| Formula | Space group | Functional | Result |
|---|---|---|---|
| Pt5Sr2Si4 | Fmmm, #69 | r2SCAN | permittivity at 633 nm (ε1) -2.2; permittivity at 633 nm (ε2) 11 |
| IrBa4SI2 | P2/m, #10 | r2SCAN+rVV10 | states at Fermi level with spin-orbit coupling 0.47 per eV per atom |
| CeSbO4Cl | C2/m, #12 | r2SCAN | electron density of states mass 39 m_e; effective density of conduction states at 300 K 6.2e+21 per cm³; distance to the next conduction band 0.00 eV; hole mass 7.2 m_e; hole density of states mass 14 m_e; effective density of valence states at 300 K 1.3e+21 per cm³ |
| PdAg2K3F9 | P-3m1, #164 | r2SCAN | nearest neighbours (Pd–F) 2.00 Å; nearest neighbours (Ag–F) 2.23 Å; nearest neighbours (K–F) 2.77 Å |
| TcTl2ClF5 | I4mm, #107 | r2SCAN shifted to the HSE06 gap | refractive index at 589 nm (across c) 1.82; refractive index at 589 nm (along c) 1.85 |
| CrTiVS4 | Cm | r2SCAN | nearest neighbours (Cr–S) 2.38 Å; nearest neighbours (Ti–S) 2.40 Å; nearest neighbours (V–S) 2.43 Å |
| GaBiLi4O6 | C2, #5 | r2SCAN | hole mass (at 3° from c) 1.8 m_e; hole mass (along b) 3.5 m_e; hole mass (at 3° from the normal to the bc plane) 4.0 m_e |
| C14H20O3 | P-1, #2 | r2SCAN+rVV10 shifted to the HSE06 gap | refractive index at 589 nm (at 33° from b) 1.59; refractive index at 589 nm (at 42° from a) 1.62; refractive index at 589 nm (at 37° from c) 1.70 |
| Lu2PbBr2 | R-3m, #166 | r2SCAN+rVV10 | energy above hull 79 meV/atom; cohesive energy 4.35 eV/atom; density 8.00 g/cm³; formation energy with spin-orbit coupling -1.317 eV/atom |
| Fr2EuCl4 | I4/mmm | r2SCAN+rVV10 | effective density of valence states at 300 K 1.6e+21 per cm³; distance to the next valence band of its spin 0.00 eV |
| InZn4Rh5 | P4/mmm, #123 | r2SCAN | electrons per atom (filled shells, Rh 4d) 8.7; band centre from the Fermi level (filled shells, Rh 4d) -1.98 eV; electrons per atom (filled shells, Zn 3d) 10; band centre from the Fermi level (filled shells, Zn 3d) -6.71 eV; electrons per atom (filled shells, In 5s) 1.0; band centre from the Fermi level (filled shells, In 5s) -6.69 eV |
| Fe2V4Hf3 | P-1, #2 | r2SCAN | electrons per atom (filled shells, Hf 5d) 3.2; band centre from the Fermi level (filled shells, Hf 5d) -1.65 eV; electrons per atom (filled shells, V 3d) 3.9; band centre from the Fermi level (filled shells, V 3d) -1.43 eV; electrons per atom (filled shells, Fe 3d) 6.8; band centre from the Fermi level (filled shells, Fe 3d) -2.25 eV |
| CdLi4Ge2S7 | Cc, #9 | r2SCAN | field gradient Vzz (Cd) 3.09 ×10²¹ V/m²; field gradient's asymmetry (Cd) 0.36 |
| Zn2Ba2P3 | C2/m, #12 | r2SCAN with spin–orbit coupling | valence spin splitting 0.00 meV; valence spin splitting coefficient α 0.00 eV Å; conduction spin splitting 0.00 meV; conduction spin splitting coefficient α 0.00 eV Å |
| GaNi9B8 | Cmcm, #63 | r2SCAN | bulk modulus 251 GPa |
| SnNi2Tm2 | P4/mbm, #127 | r2SCAN | mean Bader basin volume (Tm) 15.2 Å³; mean Bader basin volume (Ni) 18.2 Å³; mean Bader basin volume (Sn) 27.0 Å³ |